Co₄Pt₅Zn [P4/mmm] / DFT (LDA) (remark: doubtful) / E_MAE (easy axis > 0) 0.164 meV/atom / magneto-crystalline anisotropy energy (MAE) per volume (positive values favour an easy axis) 2.046 MJ/m³
Co₂PtCu [P4mm], constrained to the Co₂NiCu lattice / DFT (LDA) (remark: doubtful) / E_MAE (easy axis > 0) 0.036 meV/atom / magneto-crystalline anisotropy energy (MAE) per volume (positive values favour an easy axis) 0.572 MJ/m³
Co₃Ni₅ [P4/mmm] / DFT-PBEsol (remark: doubtful) / E_MAE (easy axis > 0) 0.040 meV/atom / magneto-crystalline anisotropy energy (MAE) per volume (positive values favour an easy axis) 0.616 MJ/m³
NiPt₅ [P4/mmm] / DFT (LDA) (remark: doubtful) / E_MAE (easy axis > 0) 0.005 meV/atom / magneto-crystalline anisotropy energy (MAE) per volume (positive values favour an easy axis) 0.057 MJ/m³
TaMnPt₆ [P4/mmm] / rVV10 (remark: doubtful) / E_MAE (easy axis > 0) 0.092 meV/atom / magneto-crystalline anisotropy energy (MAE) per volume (positive values favour an easy axis) 0.920 MJ/m³
CoPt₂Cu₂ [P3̄m1] / DFT-PBEsol (remark: doubtful) / E_MAE (easy axis > 0) 0.042 meV/atom / magneto-crystalline anisotropy energy (MAE) per volume (positive values favour an easy axis) 0.517 MJ/m³
MnRhNiAl [Pmmm] / DFT (LDA) / E_MAE (easy axis > 0) -0.094 meV/atom / magneto-crystalline anisotropy energy (MAE) per volume (positive values favour an easy axis) -1.236 MJ/m³ / orbital magnetic moment of the most magnetic element 0.018 μB / ν (Hill average) 0.340 / speed of sound (longitudinal, polycrystalline) 6.099 km/s / v_t (polycrystal) 3.002 km/s
CrPt6As [P4/mmm] / DFT-PBEsol (remark: doubtful) / E_MAE (easy axis > 0) 0.599 meV/atom / magneto-crystalline anisotropy energy (MAE) per volume (positive values favour an easy axis) 6.423 MJ/m³
CrPd₂Ag [P4/mmm], pressurized to 16 GPa / DFT-PBEsol (remark: doubtful: differences from other cells or methods may come from unequal k-meshes, smearings or other settings) / E_MAE (easy axis > 0) -0.002 meV/atom / magneto-crystalline anisotropy energy (MAE) per volume (positive values favour an easy axis) -0.022 MJ/m³
Co₂Cu₇ [P3̄1m] / DFT-PBEsol (remark: doubtful) / E_MAE (easy axis > 0) -0.051 meV/atom / magneto-crystalline anisotropy energy (MAE) per volume (positive values favour an easy axis) -0.731 MJ/m³
MnCu₃Al₂ [P4/mmm], constrained to the MnRu₃Al₂ lattice / DFT-PBEsol (remark: doubtful) / E_MAE (easy axis > 0) -0.002 meV/atom / magneto-crystalline anisotropy energy (MAE) per volume (positive values favour an easy axis) -0.030 MJ/m³
CoPd₃ [Cmmm] / DFT-PBEsol (remark: doubtful) / E_MAE (easy axis > 0) 0.021 meV/atom / magneto-crystalline anisotropy energy (MAE) per volume (positive values favour an easy axis) 0.245 MJ/m³ [experimental value: Co0.25Pd0.75 (alloy, Fm-3m): magnetic anisotropy constant 0.07 MJ/m³ (perpendicular film anisotropy Ku = MsHk/2, 50 nm sputtered film on MgO seed, nominal composition, approximate)]
FeCo₂Ga [P4/mmm] / DFT (LDA) (remark: doubtful) / E_MAE (easy axis > 0) -0.066 meV/atom / magneto-crystalline anisotropy energy (MAE) per volume (positive values favour an easy axis) -0.973 MJ/m³
CaCoNiSn₂ [I4̄m2] / DFT-PBEsol (remark: doubtful) / E_MAE (easy axis > 0) 0.031 meV/atom
Zr₂FeIr [P4/mmm] / DFT-PBEsol (remark: doubtful) / E_MAE (easy axis > 0) -0.064 meV/atom / magneto-crystalline anisotropy energy (MAE) per volume (positive values favour an easy axis) -0.616 MJ/m³
MnPt2Al [Cmmm], +1% biaxial strain in the (010) plane / DFT-PBEsol (remark: not the ground state; doubtful) / E_MAE (easy axis > 0) -0.109 meV/atom / magneto-crystalline anisotropy energy (MAE) per volume (positive values favour an easy axis) -1.217 MJ/m³
Mn₂Ir₂Co₂GaSi [P4̄m2] / DFT (LDA) (remark: doubtful) / E_MAE (easy axis > 0) -0.017 meV/atom
MnTeS₂ [R3̄m], (0001) in-plane biaxial strain of +2%, no out-of-plane cell relaxation / DFT-PBEsol (remark: doubtful) / E_MAE (easy axis > 0) -0.089 meV/atom
CoPd [P4/nmm] / DFT-PBEsol (remark: doubtful) / E_MAE (easy axis > 0) -0.093 meV/atom / magneto-crystalline anisotropy energy (MAE) per volume (positive values favour an easy axis) -1.186 MJ/m³
CoPdNi [Imm2], (001) plane strained biaxially by -1.6% / DFT-PBEsol (remark: doubtful: differences from other cells or methods may come from unequal k-meshes, smearings or other settings) / E_MAE (easy axis > 0) -0.016 meV/atom / magneto-crystalline anisotropy energy (MAE) per volume (positive values favour an easy axis) -0.223 MJ/m³
Co2Pt [P-3m1] / WC (remark: doubtful) / E_MAE (easy axis > 0) -0.023 meV/atom / magneto-crystalline anisotropy energy (MAE) per volume (positive values favour an easy axis) -0.296 MJ/m³
IrNi₅ [P6̄2m], (0001) in-plane biaxial strain of +1.5%, no out-of-plane cell relaxation / DFT-PBEsol (remark: doubtful) / E_MAE (easy axis > 0) 0.140 meV/atom / magneto-crystalline anisotropy energy (MAE) per volume (positive values favour an easy axis) 1.960 MJ/m³ / orbital magnetic moment of the most magnetic element 0.026 μB
MnCoZn2 [I4/mmm], at 6 GPa / DFT-PBEsol (remark: doubtful) / E_MAE (easy axis > 0) 0.091 meV/atom / magneto-crystalline anisotropy energy (MAE) per volume (positive values favour an easy axis) 1.242 MJ/m³
Fe₃Pt [Cmmm], constrained to the Fe₃Ni lattice / DFT-PBEsol (remark: doubtful) / E_MAE (easy axis > 0) 0.256 meV/atom / magneto-crystalline anisotropy energy (MAE) per volume (positive values favour an easy axis) 3.778 MJ/m³
Co₂Ir₄GaAl [P4/mmm] / DFT (LDA) (remark: doubtful) / E_MAE (easy axis > 0) 0.042 meV/atom / magneto-crystalline anisotropy energy (MAE) per volume (positive values favour an easy axis) 0.522 MJ/m³
FePt₂Zn [P4/mmm] / SOGGA (remark: doubtful) / E_MAE (easy axis > 0) 0.077 meV/atom / magneto-crystalline anisotropy energy (MAE) per volume (positive values favour an easy axis) 0.912 MJ/m³
MnFe₄Co₂Pt [I4/mmm] / rVV10 (remark: doubtful) / E_MAE (easy axis > 0) 0.259 meV/atom / magneto-crystalline anisotropy energy (MAE) per volume (positive values favour an easy axis) 3.297 MJ/m³
BaMnAs [P4/nmm] / DFT-PBEsol (remark: doubtful) / E_MAE (easy axis > 0) 0.152 meV/atom
CoIr3 [I4/mmm], on the lattice of CoPt3 / DFT-PBEsol (remark: doubtful) / E_MAE (easy axis > 0) -0.738 meV/atom / magneto-crystalline anisotropy energy (MAE) per volume (positive values favour an easy axis) -8.416 MJ/m³
FeCoAl₂ [I4₁/amd] / DFT (LDA) / E_MAE (easy axis > 0) -0.003 meV/atom / magneto-crystalline anisotropy energy (MAE) per volume (positive values favour an easy axis) -0.042 MJ/m³ / orbital magnetic moment of the most magnetic element 0.024 μB / total energy with respect to the P4/mmm configuration with 33% unlike-atom pairs -2.239 meV/atom / ν (Hill average) 0.245 / speed of sound (longitudinal, polycrystalline) 7.691 km/s
Rh₅Co [P3̄m1], (0001) plane strained biaxially by +0.5% / rVV10 (remark: doubtful: the k-mesh, or the interpolation on it, may be too coarse) / E_MAE (easy axis > 0) 0.050 meV/atom / magneto-crystalline anisotropy energy (MAE) per volume (positive values favour an easy axis) 0.574 MJ/m³
Co₂PtNi [Pmmm] / DFT (LDA) (remark: doubtful) / E_MAE (easy axis > 0) 0.567 meV/atom / magneto-crystalline anisotropy energy (MAE) per volume (positive values favour an easy axis) 7.968 MJ/m³